First-principles data

the reactant complex of the gas-phase ligand exchange Cu(iPr-amd) + Al(CH3)2Cl → CuCl + Al(iPr-amd)(CH3)2, singlet; iPr-amd: N,N'-diisopropylacetamidinate by ωB97X-D3(BJ) -> length of the Cu–N bond that is cleaved in the reaction 1.90 angstrom, MBO of the Cu–N bond that breaks in the reaction 0.64, length of the Al–Cl bond that is cleaved in the reaction 2.17 angstrom, MBO of the Al–Cl bond that breaks in the reaction 1.05, r(Cu–Cl) for the bond made in the reaction 3.17 angstrom, bond order (Mayer) of the Cu–Cl bond formed on going from reactants to products 0.03
gaseous Cu(NH2)2, name: diamidocopper by ωB97X-D3(BJ) -> r(Cu-N) (center to ligand) 1.773 angstrom, θ_N-Cu-N 180 degrees
gaseous Cu(NHMe)⁻, doublet, anion of: (methylamido)copper by ωB97X-D3(BJ) -> interatomic distance d(Cu-N) 1.903 angstrom
gaseous Cu(NHMe), name: (methylamido)copper by ωB97X-D3(BJ) -> interatomic distance d(Cu-N) 1.829 angstrom
gas-phase ligand exchange Cu(iPr-amd) + Al(CH3)3 → Cu(CH3) + Al(iPr-amd)(CH3)2, iPr-amd: N,N'-diisopropylacetamidinate by ωB97X-D3(BJ) -> length of the reacting Cu–N bond in the first reactant 2.02 angstrom, MBO(Cu–N) for the reacting bond in the first reactant 0.97, q_Hirshfeld(Cu) in the first reactant 0.36 e, d(Al–C) of the reacting bond in the second reactant 1.96 angstrom, Al–C Mayer bond order in the second reactant (reacting bond) 1.05, Hirshfeld partial charge on the Al atom of the second reactant 0.59 e
gas-phase ligand exchange Cu(iPr-amd) + AlH3 → CuH + AlH2(iPr-amd), iPr-amd: N,N'-diisopropylacetamidinate by ωB97X-D3(BJ) -> length of the reacting Cu–N bond in the first reactant 2.02 angstrom, MBO(Cu–N) for the reacting bond in the first reactant 0.97, q_Hirshfeld(Cu) in the first reactant 0.36 e, d(Al–H) of the reacting bond in the second reactant 1.59 angstrom, Al–H Mayer bond order in the second reactant (reacting bond) 0.95, Hirshfeld partial charge on the Al atom of the second reactant 0.49 e
the gas-phase protolysis Cu(Me-amd) + CH3OH → Cu(CH3O) + HMe-amd, HMe-amd: N,N'-dimethylacetamidine, Me-amd: N,N'-dimethylacetamidinate by ωB97X-D3(BJ) -> length of the reacting Cu–N bond in the first reactant 2.03 angstrom, MBO(Cu–N) for the reacting bond in the first reactant 0.94, q_Hirshfeld(Cu) in the first reactant 0.38 e, d(H–O) of the reacting bond in the second reactant 0.96 angstrom, H–O Mayer bond order in the second reactant (reacting bond) 0.98
reactant complex of the gas-phase silylation Cu(iPr-amd) + SiH4 → Cu(SiH3) + HiPr-amd, singlet; HiPr-amd: N,N'-diisopropylacetamidine, iPr-amd: N,N'-diisopropylacetamidinate by ωB97X-D3(BJ) -> length of the Cu–N bond that is cleaved in the reaction 1.99 angstrom, MBO of the Cu–N bond that breaks in the reaction 1.01, length of the H–Si bond that is cleaved in the reaction 1.63 angstrom, MBO of the H–Si bond that breaks in the reaction 0.51, r(Cu–Si) for the bond made in the reaction 2.33 angstrom, bond order (Mayer) of the Cu–Si bond formed on going from reactants to products 0.57
gaseous Cu(N2)⁻, singlet, anion of: (dinitrogen)copper by ωB97X-D3(BJ) -> r(Cu-N) (center to ligand) 4.945 angstrom
gaseous Cu(dmap)2, dmap: 1-dimethylamino-2-propoxide by PBE0-D3(BJ) -> bond length between the central Cu atom and the ligand N atom 2.059 angstrom, bond length between the central Cu atom and the ligand O atom 1.862 angstrom, net atomic charge of the central Cu (IAO analysis) 1.18 e, Q_Bader(Cu), central atom 1.10 e
reactant complex of the gas-phase protolysis Cu(Me-amd) + HCOOH → Cu(HCOO) + HMe-amd, singlet; HMe-amd: N,N'-dimethylacetamidine, Me-amd: N,N'-dimethylacetamidinate by ωB97X-D3(BJ) -> length of the Cu–N bond that is cleaved in the reaction 1.85 angstrom, MBO of the Cu–N bond that breaks in the reaction 0.78, length of the H–O bond that is cleaved in the reaction 0.98 angstrom, MBO of the H–O bond that breaks in the reaction 0.90, r(Cu–O) for the bond made in the reaction 1.93 angstrom, bond order (Mayer) of the Cu–O bond formed on going from reactants to products 0.45
gaseous Cu(NEtMe) by PBE0-D3(BJ) -> Cu-L bond length (L bound through N) 1.815 angstrom, central Cu atomic charge from intrinsic atomic orbitals 0.46 e, net atomic charge of the central copper atom by Bader partitioning 0.42 e
gas-phase protolysis Cu(Me-amd) + HI → CuI + HMe-amd, HMe-amd: N,N'-dimethylacetamidine, Me-amd: N,N'-dimethylacetamidinate by ωB97X-D3(BJ) -> length of the reacting Cu–N bond in the first reactant 2.03 angstrom, MBO(Cu–N) for the reacting bond in the first reactant 0.94, q_Hirshfeld(Cu) in the first reactant 0.38 e, d(H–I) of the reacting bond in the second reactant 1.61 angstrom, H–I Mayer bond order in the second reactant (reacting bond) 0.99
gaseous [Cu(NH2)]2 by PBE0-D3(BJ) -> Cu-L bond length (L bound through N) 1.973 angstrom, central Cu atomic charge from intrinsic atomic orbitals 0.56 e, net atomic charge of the central copper atom by Bader partitioning 0.50 e, r(M···M) between the two central atoms 2.287 angstrom
the transition state of the gas-phase ligand exchange Cu(iPr-amd) + SiH2Cl2 → CuCl + SiH2ClN(C(CH3)(NCH(CH3)2))(CH(CH3)2), singlet path; iPr-amd: N,N'-diisopropylacetamidinate by ωB97X-D3(BJ) -> length of the breaking Cu–N bond 1.89 angstrom, Cu-N Mayer bond order (breaking bond) 0.72, length of the breaking Si–Cl bond 2.04 angstrom, Si-Cl Mayer bond order (breaking bond) 1.18, Cu···Cl separation in the nascent bond 3.13 angstrom, Mayer bond index for the forming Cu-Cl bond 0.03
reactant complex of the gas-phase ligand exchange Cu(Me-amd) + SiH2Cl2 → CuCl + SiH2ClN(C(CH3)(NCH3))(CH3), singlet; Me-amd: N,N'-dimethylacetamidinate by ωB97X-D3(BJ) -> length of the Cu–N bond that is cleaved in the reaction 1.97 angstrom, MBO of the Cu–N bond that breaks in the reaction 1.04, length of the Si–Cl bond that is cleaved in the reaction 2.04 angstrom, MBO of the Si–Cl bond that breaks in the reaction 1.18, r(Cu–Cl) for the bond made in the reaction 3.25 angstrom, bond order (Mayer) of the Cu–Cl bond formed on going from reactants to products 0.03
gas-phase protolysis CuCl + HN(CH3)2 → Cu(N(CH3)2) + HCl by ωB97X-D3(BJ) -> new Cu–N bond length in the first product 1.83 angstrom, Mayer's bond order for the new copper-nitrogen bond in the first-listed product 0.94, Hirshfeld charge of Cu in the first product 0.36 e, distance between the newly bonded H and Cl atoms in the second product 1.28 angstrom, Mayer bond index for the H-Cl bond formed in the second product 0.99
intermediate of the gas-phase ligand exchange Cu(dmap)2 + BH3 → CuH(dmap) + BH2OCH(CH2N(CH3)2)(CH3), doublet, with both the old and the new bonds; dmap: 1-dimethylamino-2-propoxide by ωB97X-D3(BJ) -> length of the Cu–N bond that is cleaved in the reaction 2.11 angstrom, MBO of the Cu–N bond that breaks in the reaction 0.52, length of the B–H bond that is cleaved in the reaction 1.34 angstrom, MBO of the B–H bond that breaks in the reaction 0.59, r(Cu–H) for the bond made in the reaction 1.70 angstrom, bond order (Mayer) of the Cu–H bond formed on going from reactants to products 0.42
intermediate of the gas-phase ligand exchange Cu(iPr-amd) + Al(CH3)2Cl → CuCl + Al(iPr-amd)(CH3)2, singlet, with both the old and the new bonds; iPr-amd: N,N'-diisopropylacetamidinate by ωB97X-D3(BJ) -> length of the Cu–N bond that is cleaved in the reaction 1.91 angstrom, MBO of the Cu–N bond that breaks in the reaction 0.61, length of the Al–Cl bond that is cleaved in the reaction 2.38 angstrom, MBO of the Al–Cl bond that breaks in the reaction 0.51, r(Cu–Cl) for the bond made in the reaction 2.18 angstrom, bond order (Mayer) of the Cu–Cl bond formed on going from reactants to products 0.71
reactant complex of the gas-phase protolysis Cu(iPr-amd) + CH3OH → Cu(CH3O) + HiPr-amd, singlet; HiPr-amd: N,N'-diisopropylacetamidine, iPr-amd: N,N'-diisopropylacetamidinate by ωB97X-D3(BJ) -> length of the Cu–N bond that is cleaved in the reaction 1.90 angstrom, MBO of the Cu–N bond that breaks in the reaction 0.69, length of the H–O bond that is cleaved in the reaction 1.08 angstrom, MBO of the H–O bond that breaks in the reaction 0.73, r(Cu–O) for the bond made in the reaction 1.98 angstrom, bond order (Mayer) of the Cu–O bond formed on going from reactants to products 0.43
product complex of the gas-phase protolysis Cu(Me-amd) + CH3OH → Cu(CH3O) + HMe-amd, singlet; HMe-amd: N,N'-dimethylacetamidine, Me-amd: N,N'-dimethylacetamidinate by ωB97X-D3(BJ) -> length of the Cu–N bond that is cleaved in the reaction 1.90 angstrom, MBO of the Cu–N bond that breaks in the reaction 0.61, length of the H–O bond that is cleaved in the reaction 5.49 angstrom, MBO of the H–O bond that breaks in the reaction 0.00, r(Cu–O) for the bond made in the reaction 1.80 angstrom, bond order (Mayer) of the Cu–O bond formed on going from reactants to products 0.84
reactant complex of the gas-phase silylation Cu(Me-amd) + SiH4 → Cu(SiH3) + HMe-amd, singlet; HMe-amd: N,N'-dimethylacetamidine, Me-amd: N,N'-dimethylacetamidinate by ωB97X-D3(BJ) -> length of the Cu–N bond that is cleaved in the reaction 1.99 angstrom, MBO of the Cu–N bond that breaks in the reaction 1.00, length of the H–Si bond that is cleaved in the reaction 1.63 angstrom, MBO of the H–Si bond that breaks in the reaction 0.51, r(Cu–Si) for the bond made in the reaction 2.32 angstrom, bond order (Mayer) of the Cu–Si bond formed on going from reactants to products 0.57
intermediate of the gas-phase ligand exchange Cu(Me-amd) + SiH3N(CH3)2 → Cu(N(CH3)2) + SiH3N(C(CH3)(NCH3))(CH3), singlet, with both the old and the new bonds; Me-amd: N,N'-dimethylacetamidinate by ωB97X-D3(BJ) -> length of the Cu–N bond that is cleaved in the reaction 1.91 angstrom, MBO of the Cu–N bond that breaks in the reaction 0.67, length of the Si–N bond that is cleaved in the reaction 1.94 angstrom, MBO of the Si–N bond that breaks in the reaction 0.67, r(Cu–N) for the bond made in the reaction 1.98 angstrom, bond order (Mayer) of the Cu–N bond formed on going from reactants to products 0.57
gaseous Cu(iPr-fmd)2, iPr-fmd: N,N'-diisopropylformamidinato by PBE0-D3(BJ) -> Cu-L bond length (L bound through N) 2.012 angstrom, central Cu atomic charge from intrinsic atomic orbitals 1.15 e, net atomic charge of the central copper atom by Bader partitioning 1.10 e